First-principles data

V6PN2 [P-31c] / PET-OMat-S (machine-learned potential) / formation energy -0.70 eV per atom
rhombohedral LiNbO3 [R3c] / SevenNet-0+D3(BJ) (machine-learned potential) / formation energy -2.55 eV per atom [experimental value: formation enthalpy = -1338 kJ/mol]
HfZr2SnO8 [P-4m2] / GGA-PBE / formation energy -2.96 eV per atom
HfTiNi6 [P-6m2] / GGA-PBE / formation energy -0.48 eV per atom
Ta2HfSi6 [C222] / PET-OMAD-S (machine-learned potential) / formation energy -0.58 eV per atom
NaFeBr4 [P4/mmm] / GGA-PBEsol / formation energy -0.73 eV per atom
LiBaGaF6 [P312] / PET-MAD-S 1.6 (machine-learned potential) / formation energy -3.46 eV per atom
In2ZnF4 [I4/mmm] / LDA (remark: doubtful: it includes the strain energy of another functional's geometry) / formation energy -2.01 eV per atom